First-principles data

PET-OMat-S+D3(BJ) (machine-learned potential) predicts that tetragonal CdGa<sub>2</sub>GeAs<sub>4</sub> (I-42m) has a wavenumber of the lowest-lying optical phonon at the Brillouin zone centre (negative if imaginary) of 43.03 cm-1. MACE-MPA-0+D3(BJ) (machine-learned potential) predicts that Ba2GaNbO6 (Fm-3m) has a wavenumber of the lowest-lying optical phonon at the Brillouin zone centre (negative if imaginary) of 127.0 cm-1. PET-OMat-S (machine-learned potential) gives hexagonal TaCu<sub>2</sub>Al (P6<sub>3</sub>/mmc) a wavenumber of the lowest-lying optical phonon at the Brillouin zone centre (negative if imaginary) of 93.33 cm-1. SevenNet-l3i5+D3(BJ) (machine-learned potential) predicts that monoclinic C<sub>4</sub>H<sub>16</sub>Cl<sub>4</sub>FeN<sub>2</sub> (P2<sub>1</sub>/c) has a wavenumber of the lowest-lying optical phonon at the Brillouin zone centre (negative if imaginary) of 29.56 cm-1. DFT (PBEsol) predicts that wurtzite magnesium selenide (-2.25% uniaxial strain along [1-100]) has a wavenumber of the lowest-lying optical phonon at the Brillouin zone centre (negative if imaginary) of 51.80 cm-1, an orientationally averaged electronic relative permittivity ε<sub>r</sub>,∞ of 4.730 and a direction-averaged n(0) of 2.175. As measured, unstrained MgSe (rock salt, Fm-3m) has a refractive index of 2.44 (at 589 nm). As measured, unstrained MgSe (rock-salt, Fm-3m) has an electronic permittivity of 5.95. PET-OMat-S (machine-learned potential) predicts that rhombohedral LiFeC<sub>2</sub>O<sub>6</sub> (R-3) (remark: not the ground state) has a wavenumber of the lowest-lying optical phonon at the Brillouin zone centre (negative if imaginary) of 189.7 cm-1. SevenNet-l3i5 (machine-learned potential) predicts that TaNbZn6 (P4/mmm) has a wavenumber of the lowest-lying optical phonon at the Brillouin zone centre (negative if imaginary) of 78.84 cm-1. DFT (PBEsol) gives monoclinic Nb<sub>3</sub>Cr (C2/m) a wavenumber of the lowest-lying optical phonon at the Brillouin zone centre (negative if imaginary) of 165.8 cm-1.